DFT results

* a free-standing (110) film of 6 cation layers cut from rutile (P42/mnm) SnO2, 2×1 cell, bare, doped with 2 Al for Sn and 1 O vacancy per 43 Å² cell, dopants in the second cation layer: r2SCAN+rVV10 (remark: this method missed its lab check) segregation energy from the film's middle (negative if favorable) 0.101 eV per Al
* polar o-phase (Pca21) ZrO2 (010) film with 6 layers of metal ions and vacuum on both sides, c-polar, 2×1 surface cell (54 Å²), clean faces, 1 Al_Zr + 1 H_i, both at the second cation layer: PBEsol on r2SCAN+rVV10 geometries (remark: the same calculation in r2SCAN+rVV10 missed its lab check) segregation energy from the film's middle (negative if favorable) -0.607 eV per Al
* substrate-free HfO2 film 6 cation layers thick, cut parallel to the (-111) plane of the monoclinic P21/c crystal, H2O coverage of 2 per face, 2 Al in place of Hf and 1 missing O per 44 Å² cell, dopants in the second cation plane from the surface: one-shot HSE06 on r2SCAN+rVV10 orbitals and geometries (remark: the same calculation in r2SCAN+rVV10 missed its lab check) segregation energy from the film's middle (negative if favorable) -0.323 eV per Al
* a free-standing (0001) film of 6 cation layers cut from hexagonal (P-3m1) La2O3, indexed on a 3.9 × 3.9 × 6.1 Å cell, 2×2 cell, bare, doped with 1 Al for La per 53 Å² cell, dopants in the second cation layer: LDA on r2SCAN+rVV10 geometries (remark: the same calculation in r2SCAN+rVV10 missed its lab check) segregation energy from the film's middle (negative if favorable) -0.232 eV per Al